Computed values

According to transition-state theory on r2SCAN+rVV10, the reaction Si2H6(g) + H* → SiH3* + SiH4(g) (exchange with a surface group; the molecule's Si atom gives one of its own H atoms to the leaving group, and takes the surface's) at a surface Si atom on Si(001)-(2×1)-H surface with the in-plane lattice strained −1.5% from its unstrained value (2.29 nm² cell) (remark: not checked against measurements) has a log10 of the rate in s⁻¹ per unoccupied site for gas-phase reactant at 1 Torr crossing the barrier at 400 °C of -9.4, a log10 of the rate in s⁻¹ per unoccupied site for gas-phase reactant at 1 Torr crossing the barrier at 600 °C of -6.7, a log10 of the rate in s⁻¹ per unoccupied site for gas-phase reactant at 1 Torr crossing the barrier at 800 °C of -4.9, a log10 of the rate in s⁻¹ per unoccupied site for gas-phase reactant at 1 Torr crossing the barrier at 1000 °C of -3.6, a log10(k/s⁻¹) from the adsorbed state at 400 °C of -0.9 and a log10(k/s⁻¹) from the adsorbed state at 600 °C of 2.2.
According to transition-state theory on ωB97M-V//r2SCAN+rVV10 with a CCSD(T) cluster correction, the ligand transfer F* + Ga(CH3)3 → CH3* + GaF(CH3)2, which hands CH3 to a top Si atom (originally bonded to 3 O and 1 F) on α-cristobalite SiO2(101) with 4.9 × 10¹⁴ F atoms per cm² (1.63 nm² cell) (remark: r2SCAN+rVV10 missed its lab check on barriers) has a base-10 logarithm of the forward rate per unoccupied site in s⁻¹, from the gas at 1 Torr, 150 °C of -10.9, a base-10 logarithm of the forward rate per unoccupied site in s⁻¹, from the gas at 1 Torr, 250 °C of -8.9, a base-10 logarithm of the forward rate per unoccupied site in s⁻¹, from the gas at 1 Torr, 350 °C of -7.5, a log10(k/s⁻¹) from the adsorbed state at 150 °C of -3.1, a log10(k/s⁻¹) from the adsorbed state at 250 °C of -0.4 and a log10(k/s⁻¹) from the adsorbed state at 350 °C of 1.4.